Simulation summary

crystal & space group & functional & remark & energy of formation [eV/atom] \\
\hline
ullmannite (nickel antimonide sulfide) & - & LDA & doubtful: it includes the strain energy of another functional's geometry & -0.39 \\
Cd5ZnSe3TeS2 & Pm, No. 6 & PET-MAD-S 1.6 (machine-learned potential) & - & -0.75 \\
Zn2In3ScN2 & Amm2, No. 38 & PBEsol & - & -0.18 \\
Sn3S2SeTe3 & R3, No. 146 & r²SCAN+D3(BJ) & - & -0.26 \\
Sr3CoC3P3 & P63/m & PBEsol & - & -0.19 \\
FrLi2As & Pmmn & r²SCAN+D3(BJ)+SOC & - & -0.71 \\
Sn2Zn2Ag3CuS8 & P1, No. 1 & r²SCAN-L & doubtful: it includes the strain energy of another functional's geometry & -0.45 \\
Hf2Zr4Si3 & Amm2 & r2SCAN & - & -0.79 \\
HfMoSb & I4/mmm & OFR2 & doubtful: it includes the strain energy of another functional's geometry & -0.34 \\
ilmenite-type VCuO3 & R-3, No. 148 & AM05 & doubtful: it includes the strain energy of another functional's geometry & -1.87 \\
Al4SrBaO8 & P1, No. 1 & GAM & - & -2.57 \\
AuCoHf2 & P2_1/m, No. 11 & SevenNet-l3i5 (machine-learned potential) & - & -0.43 \\
MnNaRb2H6 & P-3m1, No. 164 & rev-vdW-DF2 & doubtful: it includes the strain energy of another functional's geometry & -0.14 \\
H4MnSOCl2 & C2, No. 5 & SCAN & doubtful: it includes the strain energy of another functional's geometry & -0.92 \\
In2Cu2AgNi & P3m1, No. 156 & PET-OMat-S (machine-learned potential) & - & 0.01 \\
NbZrSb & Pnma, No. 62 & r2SCAN & - & -0.62 \\